Computed values

formula, symmetry, theory, computed electronic band gap [eV]
copper stannate (CuSnO3), "Pca21, no. 29", vdW-DF2, 0.00